BN in the cubic F-43m structure with 1.56% of the B atoms replaced by Be (1.3×10²¹ cm⁻³), periodically doped with neutral impurities, r2SCAN cell parameters from before doping, excluding SOC; HSE06 on r2SCAN geometries (remark: not checked against measurements); shift of the valence band maximum on doping, referenced to the host atomic cores 0.151 eV; Bloch character retained by the valence band edge 94 %; projection of the VBM state onto Be 1.5 %; change in CBM energy due to doping, with the host atom cores as reference 0.058 eV; spectral weight retained by the conduction band edge 100 %; Be-projected weight of the conduction-band edge 0.7 %
InGaZnO4 (R3m) with Y on 11.1% of the In sites (1.4×10²¹ cm⁻³), crystal with Ga and Zn in separate layers, periodic array of neutral dopants, at the undoped r2SCAN lattice, no spin-orbit coupling; HSE06 on r2SCAN geometries (remark: not checked against measurements); shift of the valence band maximum on doping, referenced to the host atomic cores -0.010 eV; Bloch character retained by the valence band edge 98 %; projection of the VBM state onto Y 0.1 %; change in CBM energy due to doping, with the host atom cores as reference 0.139 eV; spectral weight retained by the conduction band edge 96 %; Y-projected weight of the conduction-band edge 0.9 %
Nb-doped MgZnO2 (Pmc2₁), 6.25% Nb_Zn, 1.3×10²¹ cm⁻³, ordered alloy supercell, periodic charge-neutral doping, pristine r2SCAN lattice constants, SOC not included; TASK on r2SCAN geometries (remark: not checked against measurements); shift of the valence band maximum on doping, referenced to the host atomic cores -0.047 eV; Bloch character retained by the valence band edge 87 %; projection of the VBM state onto Nb 0.1 %; minority-spin VBM minus majority-spin VBM 0.002 eV; change in CBM energy due to doping, with the host atom cores as reference -0.092 eV; spectral weight retained by the conduction band edge 95 %
Si-substituted AlSb (F-43m, Sb-site dopant fraction 6.25%, dopant concentration 1.1×10²¹ cm⁻³), without spin-orbit coupling, r2SCAN+rVV10 cell size and shape kept as before doping, periodically spaced neutral dopants; TASK on r2SCAN geometries (remark: not checked against measurements); shift of the valence band maximum on doping, referenced to the host atomic cores 0.133 eV; Bloch character retained by the valence band edge 99 %; projection of the VBM state onto Si 4.1 %; change in CBM energy due to doping, with the host atom cores as reference 0.072 eV; spectral weight retained by the conduction band edge 100 %; Si-projected weight of the conduction-band edge 1.6 %
Sb-doped MgZnO2 (Pmc2₁), 12.5% Sb_Mg, 2.6×10²¹ cm⁻³, chemically ordered alloy, neutral supercell dopants, host r2SCAN lattice constants, m site symmetry, SOC neglected; r2SCAN (remark: not checked against measurements; the host is distorted throughout the cell; another form is close in energy, and other methods may prefer it); shift of the valence band maximum on doping, referenced to the host atomic cores -0.041 eV; Bloch character retained by the valence band edge 78 %; projection of the VBM state onto Sb 0.2 %; minority-spin VBM minus majority-spin VBM 0.028 eV
Zr-substituted GaAs (F-43m, 1.56% Zr occupancy on the Ga site, 3.4×10²⁰ cm⁻³), periodically doped with neutral impurities, r2SCAN cell parameters from before doping, excluding SOC; TASK on r2SCAN geometries (remark: not checked against measurements); shift of the valence band maximum on doping, referenced to the host atomic cores -0.048 eV; Bloch character retained by the valence band edge 97 %; projection of the VBM state onto Zr 1.1 %; minority-spin VBM minus majority-spin VBM 0.007 eV; change in CBM energy due to doping, with the host atom cores as reference 0.018 eV; spectral weight retained by the conduction band edge 95 %
Si-substituted BAs (F-43m, As-site dopant fraction 6.25%, dopant concentration 2.3×10²¹ cm⁻³), periodically doped with neutral impurities, r2SCAN cell parameters from before doping, excluding SOC; LAK on r2SCAN geometries (remark: not checked against measurements); shift of the valence band maximum on doping, referenced to the host atomic cores 0.202 eV; Bloch character retained by the valence band edge 97 %; projection of the VBM state onto Si 4.4 %; change in CBM energy due to doping, with the host atom cores as reference 0.126 eV; spectral weight retained by the conduction band edge 99 %; Si-projected weight of the conduction-band edge 2.4 %
BAs (F-43m) with Si on 1.56% of the B sites (5.7×10²⁰ cm⁻³), periodic array of neutral dopants, at the undoped r2SCAN lattice, no spin-orbit coupling; TASK on r2SCAN geometries (remark: not checked against measurements); shift of the valence band maximum on doping, referenced to the host atomic cores -0.026 eV; Bloch character retained by the valence band edge 100 %; projection of the VBM state onto Si 0.5 %; change in CBM energy due to doping, with the host atom cores as reference -0.075 eV; spectral weight retained by the conduction band edge 99 %; Si-projected weight of the conduction-band edge 2.7 %
Mn-substituted β-Ga2O3 (C2/m, Mn on Ga sites, Mn/(Mn+Ga) = 4.17 at.%, 1.6×10²¹ cm⁻³), neutral impurity under periodic boundary conditions, site surrounded by 6 O, site-symmetry group m (Cs), cell held at the undoped r2SCAN lattice, without spin-orbit coupling; TASK on r2SCAN geometries (remark: not checked against measurements; another form is close in energy, and other methods may prefer it); shift of the valence band maximum on doping, referenced to the host atomic cores 0.003 eV; Bloch character retained by the valence band edge 97 %; projection of the VBM state onto Mn 4.4 %; minority-spin VBM minus majority-spin VBM 0.013 eV; change in CBM energy due to doping, with the host atom cores as reference 0.107 eV; spectral weight retained by the conduction band edge 98 %
Re-substituted β-Ga2O3 (C2/m, Re on Ga sites, Re/(Re+Ga) = 4.17 at.%, 1.6×10²¹ cm⁻³), neutral impurity under periodic boundary conditions, site surrounded by 6 O, site-symmetry group m (Cs), cell held at the undoped r2SCAN lattice, without spin-orbit coupling; TASK on r2SCAN geometries (remark: not checked against measurements; dopant states pin the Fermi level, so the carrier count is an estimate); shift of the valence band maximum on doping, referenced to the host atomic cores -0.044 eV; Bloch character retained by the valence band edge 98 %; projection of the VBM state onto Re 0.1 %; minority-spin VBM minus majority-spin VBM 0.019 eV; change in CBM energy due to doping, with the host atom cores as reference 0.043 eV; spectral weight retained by the conduction band edge 57 %
2H-MoTe2 (P63/mmc) containing 1.6×10²¹ cm⁻³ substitutional N_Te defects (6.25% of Te sites), layered bulk, periodic dopants (q = 0), undoped r2SCAN+rVV10 cell, w/o SOC; LAK on r2SCAN+rVV10 geometries (remark: not checked against measurements); shift of the valence band maximum on doping, referenced to the host atomic cores -0.310 eV; Bloch character retained by the valence band edge 63 %; projection of the VBM state onto N 2.0 %; change in CBM energy due to doping, with the host atom cores as reference 0.175 eV; spectral weight retained by the conduction band edge 74 %; N-projected weight of the conduction-band edge 0.4 %
rutile GeO2 (P42/mnm) containing 1.5×10²¹ cm⁻³ substitutional Si on Ge sites (4.17% site fraction), periodically doped with neutral impurities, r2SCAN cell parameters from before doping, excluding SOC; r2SCAN (remark: not checked against measurements); shift of the valence band maximum on doping, referenced to the host atomic cores 0.028 eV; Bloch character retained by the valence band edge 99 %; projection of the VBM state onto Si 0.0 %; change in CBM energy due to doping, with the host atom cores as reference 0.030 eV; spectral weight retained by the conduction band edge 99 %; Si-projected weight of the conduction-band edge 1.1 %
molybdenum-doped α-Ga2O3 (R-3c), 6.25% Ga-site substitution, 2.6×10²¹ cm⁻³, periodically doped with neutral impurities, r2SCAN cell parameters from before doping, excluding SOC; r2SCAN (remark: not checked against measurements); shift of the valence band maximum on doping, referenced to the host atomic cores -0.079 eV; Bloch character retained by the valence band edge 94 %; projection of the VBM state onto Mo 0.3 %; minority-spin VBM minus majority-spin VBM 0.027 eV; change in CBM energy due to doping, with the host atom cores as reference 0.208 eV; spectral weight retained by the conduction band edge 94 %
N-substituted InSb (F-43m, 1.56% N occupancy on the Sb site, 2.3×10²⁰ cm⁻³), without spin-orbit coupling, r2SCAN+rVV10 cell size and shape kept as before doping, periodically spaced neutral dopants; LAK on r2SCAN geometries (remark: not checked against measurements; the doped cell's gap is inverted; the doped cell is a semimetal); shift of the valence band maximum on doping, referenced to the host atomic cores -0.015 eV; Bloch character retained by the valence band edge 96 %; projection of the VBM state onto N 0.4 %; change in CBM energy due to doping, with the host atom cores as reference -0.436 eV; spectral weight retained by the conduction band edge 53 %; N-projected weight of the conduction-band edge 3.5 %
rutile GeO2 (P42/mnm) containing 1.5×10²¹ cm⁻³ substitutional Cl on O sites (2.08% site fraction), periodically doped with neutral impurities, r2SCAN cell parameters from before doping, excluding SOC; TASK on r2SCAN geometries (remark: not checked against measurements); shift of the valence band maximum on doping, referenced to the host atomic cores -0.020 eV; Bloch character retained by the valence band edge 96 %; projection of the VBM state onto Cl 1.9 %; change in CBM energy due to doping, with the host atom cores as reference -0.060 eV; spectral weight retained by the conduction band edge 97 %; Cl-projected weight of the conduction-band edge 1.4 %
2H-WSe2 (P63/mmc) with O on 6.25% of the Se sites (2.0×10²¹ cm⁻³), bulk layered crystal, periodic array of neutral dopants, at the undoped r2SCAN+rVV10 lattice, no spin-orbit coupling; LAK on r2SCAN+rVV10 geometries (remark: not checked against measurements); shift of the valence band maximum on doping, referenced to the host atomic cores 0.171 eV; Bloch character retained by the valence band edge 85 %; projection of the VBM state onto O 7.5 %; change in CBM energy due to doping, with the host atom cores as reference 0.128 eV; spectral weight retained by the conduction band edge 84 %; O-projected weight of the conduction-band edge 1.1 %
Ge-substituted BAs (F-43m, As-site dopant fraction 6.25%, dopant concentration 2.3×10²¹ cm⁻³), periodically doped with neutral impurities, r2SCAN cell parameters from before doping, excluding SOC; TASK on r2SCAN geometries (remark: not checked against measurements); shift of the valence band maximum on doping, referenced to the host atomic cores 0.256 eV; Bloch character retained by the valence band edge 96 %; projection of the VBM state onto Ge 6.7 %; change in CBM energy due to doping, with the host atom cores as reference 0.149 eV; spectral weight retained by the conduction band edge 99 %; Ge-projected weight of the conduction-band edge 2.5 %
Be-substituted BAs (F-43m, B-site dopant fraction 6.25%, dopant concentration 2.3×10²¹ cm⁻³), periodically doped with neutral impurities, r2SCAN cell parameters from before doping, excluding SOC; TASK on r2SCAN geometries (remark: not checked against measurements); shift of the valence band maximum on doping, referenced to the host atomic cores 0.231 eV; Bloch character retained by the valence band edge 95 %; projection of the VBM state onto Be 3.3 %; change in CBM energy due to doping, with the host atom cores as reference 0.166 eV; spectral weight retained by the conduction band edge 97 %; Be-projected weight of the conduction-band edge 1.6 %
S-doped Ge (Fd-3m, 6.8×10²⁰ cm⁻³, 1.56 at.% substitutional S), periodic dopants in charge state q = 0, undoped lattice parameters from r2SCAN, w/o SOC, CB edge taken as Ec(L); TASK on r2SCAN geometries (remark: not checked against measurements; its carriers are neither clearly free nor bound); shift of the valence band maximum on doping, referenced to the host atomic cores -0.122 eV; Bloch character retained by the valence band edge 95 %; projection of the VBM state onto S 1.8 %; change in CBM energy due to doping, with the host atom cores as reference -0.143 eV; spectral weight retained by the conduction band edge 92 %; S-projected weight of the conduction-band edge 2.3 %
Be-doped Ge (Fd-3m, 6.8×10²⁰ cm⁻³, 1.56 at.% substitutional Be), periodic dopants in charge state q = 0, undoped lattice parameters from r2SCAN, w/o SOC, CB edge taken as Ec(L); HSE06 on r2SCAN geometries (remark: not checked against measurements); shift of the valence band maximum on doping, referenced to the host atomic cores 0.180 eV; Bloch character retained by the valence band edge 97 %; projection of the VBM state onto Be 1.8 %; change in CBM energy due to doping, with the host atom cores as reference 0.089 eV; spectral weight retained by the conduction band edge 96 %; Be-projected weight of the conduction-band edge 0.5 %
InAlP2(P-4m2):C_P 6.25%, 1.4×10²¹ cm⁻³, ordered alloy supercell, periodic charge-neutral doping, pristine r2SCAN lattice constants, SOC not included; r2SCAN (remark: not checked against measurements); shift of the valence band maximum on doping, referenced to the host atomic cores 0.101 eV; Bloch character retained by the valence band edge 98 %; projection of the VBM state onto C 4.7 %; change in CBM energy due to doping, with the host atom cores as reference 0.089 eV; spectral weight retained by the conduction band edge 98 %; C-projected weight of the conduction-band edge 2.2 %
2H-MoS2 (P63/mmc) with Br on 1% of the S sites (3.7×10²⁰ cm⁻³), bulk layered crystal, periodic array of neutral dopants, at the undoped r2SCAN+rVV10 lattice, site symmetry m, no spin-orbit coupling; LAK on r2SCAN+rVV10 geometries (remark: not checked against measurements; another form is close in energy, and other methods may prefer it); shift of the valence band maximum on doping, referenced to the host atomic cores -0.008 eV; Bloch character retained by the valence band edge 99 %; projection of the VBM state onto Br 0.1 %; minority-spin VBM minus majority-spin VBM 0.014 eV; change in CBM energy due to doping, with the host atom cores as reference -0.018 eV; spectral weight retained by the conduction band edge 83 %
Si-substituted GaP (F-43m, Ga-site dopant fraction 6.25%, dopant concentration 1.5×10²¹ cm⁻³), periodically doped with neutral impurities, r2SCAN cell parameters from before doping, excluding SOC; TASK on r2SCAN geometries (remark: not checked against measurements); shift of the valence band maximum on doping, referenced to the host atomic cores -0.121 eV; Bloch character retained by the valence band edge 97 %; projection of the VBM state onto Si 0.7 %; change in CBM energy due to doping, with the host atom cores as reference -0.205 eV; spectral weight retained by the conduction band edge 96 %; Si-projected weight of the conduction-band edge 5.4 %
Na-substituted CdTe (F-43m, 1.56% Na occupancy on the Cd site, 2.3×10²⁰ cm⁻³), without spin-orbit coupling, r2SCAN+rVV10 cell size and shape kept as before doping, periodically spaced neutral dopants; LAK on r2SCAN geometries (remark: not checked against measurements); shift of the valence band maximum on doping, referenced to the host atomic cores 0.030 eV; Bloch character retained by the valence band edge 96 %; projection of the VBM state onto Na 0.1 %; change in CBM energy due to doping, with the host atom cores as reference 0.043 eV; spectral weight retained by the conduction band edge 98 %; Na-projected weight of the conduction-band edge 0.1 %